Simulation summary

Si3C (space group C2/m) by revPBE → average DOS within approximately ±0.4 eV of the Fermi level 0.124 states/eV per atom
bcc gold, Ag substitutional (Ag_Au), 1/32 substitution by PBEsol (remark: doubtful) → average DOS within approximately ±0.4 eV of the Fermi level 0.257 states/eV per atom
CoNiSi4 (space group R-3m) by r²SCAN → average DOS within approximately ±0.4 eV of the Fermi level 0.176 states/eV per atom
Ni2Pt2GeSi3 (space group No. 6) by PBE → average DOS within approximately ±0.4 eV of the Fermi level 0.315 states/eV per atom, formation energy referenced to the Pm phases of Ni4GeSi3 and Pt4GeSi3 6.247 meV per atom
MnPtSb (space group F-43m), As substituting for Sb, 1 in 8 by PBEsol → average DOS within approximately ±0.4 eV of the Fermi level 0.295 states/eV per atom, total spin magnetic moment of the cell 32.03 μB, maximum local spin moment 3.872 μB
RuO2 (ruthenium(IV) oxide) (space group No. 205), Cl atom occupying an O lattice site (Cl_O), 1/16 substitution by LDA (remark: doubtful: the average over energy may be far from the value at the Fermi level itself, and can even change the other way) → average DOS within approximately ±0.4 eV of the Fermi level 0.503 states/eV per atom
GaB2As3 (space group P3m1), Si substituting for Ga (site 2 of 2), 25% Si by vdW-DF → average DOS within approximately ±0.4 eV of the Fermi level 0.167 states/eV per atom
VTaC2 (space group No. 123), neutral C vacancy (Vac_C) (next to 4 Ta and 2 V), 32-atom simulation cell by PBEsol → average DOS within approximately ±0.4 eV of the Fermi level 0.528 states/eV per atom
NbMo2CrN4 (space group No. 187), Fe atom occupying a Cr lattice site (Fe_Cr), 1/4 substitution by PBEsol (remark: doubtful: the run may have ended in a false, metastable or unconverged electronic or spin state) → average DOS within approximately ±0.4 eV of the Fermi level 0.567 states/eV per atom, total spin magnetic moment of the cell 0.010 μB, maximum local spin moment 0.003 μB
YIr2Si2 (space group I4/mmm) by LDA → average DOS within approximately ±0.4 eV of the Fermi level 0.322 states/eV per atom
GaAl (space group No. 166), Sn atom occupying a Ga lattice site (Sn_Ga), doped with 6.25% tin by vdW-DF-cx (remark: doubtful: the k-mesh, or the interpolation on it, may be too coarse) → average DOS within approximately ±0.4 eV of the Fermi level 0.405 states/eV per atom
Ti2TaPd3Si3 (space group No. 38) by PBEsol → average DOS within approximately ±0.4 eV of the Fermi level 0.564 states/eV per atom
MgAg5Cd4 (space group No. 123), Pd atom occupying an Ag lattice site (Pd_Ag) (site 2 of 3), doped with 20% palladium by r²SCAN → average DOS within approximately ±0.4 eV of the Fermi level 0.277 states/eV per atom
Li2CSe3 (space group No. 193), B atom occupying a C lattice site (B_C), doped with 16.7% boron by AM05 (remark: doubtful) → average DOS within approximately ±0.4 eV of the Fermi level 0.209 states/eV per atom
TaMo3S8 (space group No. 187), P atom occupying a S lattice site (P_S) (site 4 of 4), 1/24 substitution by GFN1-xTB (tight binding) → average DOS within approximately ±0.4 eV of the Fermi level 0.365 states/eV per atom
BaCaSb4 (space group No. 6), neutral Ca antisite on the Sb site (Ca_Sb) (site 1 of 4), 24-atom simulation cell by PBEsol → average DOS within approximately ±0.4 eV of the Fermi level 0.337 states/eV per atom
Zr4Si5Ge3 (space group Cm) by PBE → average DOS within approximately ±0.4 eV of the Fermi level 0.259 states/eV per atom
CoAgCu2Al6 (space group No. 156), Mg atom occupying a Cu lattice site (Mg_Cu) (next to 3 Ag and 8 Al), 1/6 substitution by PBEsol → average DOS within approximately ±0.4 eV of the Fermi level 0.260 states/eV per atom
anti-ThCr2Si2-type La2BiO2, Pb atom occupying a Bi lattice site (Pb_Bi), 1/5 substitution by PBE+D3(BJ) → average DOS within approximately ±0.4 eV of the Fermi level 0.209 states/eV per atom
CaAl2Si2 (space group No. 164), Ga atom occupying a Si lattice site (Ga_Si), doped with 16.7% gallium by PBE → average DOS within approximately ±0.4 eV of the Fermi level 0.221 states/eV per atom
TiNbAlC (space group No. 164), Zn atom occupying an Al lattice site (Zn_Al), doped with 12.5% zinc by PBEsol → average DOS within approximately ±0.4 eV of the Fermi level 0.371 states/eV per atom
C15 CaIr2 (space group Fd-3m), neutral B interstitial, 24-atom cell by PBEsol → average DOS within approximately ±0.4 eV of the Fermi level 0.739 states/eV per atom
AuGaTe2 (space group P3m1), Zn substituting for Ga, 11.1% Zn by LDA → average DOS within approximately ±0.4 eV of the Fermi level 0.299 states/eV per atom
NbMoS4 (space group No. 51) by rev-vdW-DF2 (remark: doubtful) → average DOS within approximately ±0.4 eV of the Fermi level 0.460 states/eV per atom
A15 triniobium aluminide (space group No. 223) by PBE → average DOS within approximately ±0.4 eV of the Fermi level 1.317 states/eV per atom
Hf2TiNbN4 (space group No. 31) by RPBE → average DOS within approximately ±0.4 eV of the Fermi level 0.360 states/eV per atom
InCu3O2 (space group No. 166), Ni atom occupying a Cu lattice site (Ni_Cu), 1/12 substitution by r²SCAN → average DOS within approximately ±0.4 eV of the Fermi level 0.188 states/eV per atom
Pt2NiCu9 (space group P4/mmm), Au substituting for Cu (site 4 of 4), 11.1% Au by PBEsol (remark: doubtful) → average DOS within approximately ±0.4 eV of the Fermi level 0.476 states/eV per atom
TiTaSi4 (space group Amm2), Ge substituting for Si (site 3 of 4), 12.5% Ge by rev-vdW-DF2 → average DOS within approximately ±0.4 eV of the Fermi level 0.420 states/eV per atom
CrNb3S6 (space group No. 182), neutral Cr antisite on the Nb site (Cr_Nb) (site 2 of 2), 40-atom simulation cell by PBE → average DOS within approximately ±0.4 eV of the Fermi level 0.234 states/eV per atom, spin polarization near the Fermi level 73.60 %, total spin magnetic moment of the cell 13.07 μB, maximum local spin moment 3.241 μB
Fe3CoPt5Ni3 (space group No. 10), neutral Pt antisite on the Ni site (Pt_Ni) (next to 1 Co, 4 Fe and 7 Pt), 24-atom simulation cell by r²SCAN+rVV10 → average DOS within approximately ±0.4 eV of the Fermi level 0.539 states/eV per atom, spin polarization near the Fermi level -41.06 %, total spin magnetic moment of the cell 32.7 μB, maximum local spin moment 3.463 μB
Hf3TaSSe7, sheet by revPBE (remark: doubtful) → average DOS within approximately ±0.4 eV of the Fermi level 0.305 states/eV per atom